DFT results

SevenNet-0 (machine-learned potential) run on MnFePt [P3m1] finished: Voigt–Reuss–Hill shear modulus = 86.03 GPa, aggregate Young's modulus Y (VRH) = 231.6 GPa, C11 = 536.1 GPa, C12 = 351.0 GPa, C13 = 48.78 GPa, C33 = 410.7 GPa
DFT-PBEsol run on Cl1 Mn2 P1 [P3m1, trigonal], opposite spins on successive (0001) layers (remark: doubtful) finished: spin polarization ratio near the Fermi energy = 13.70 %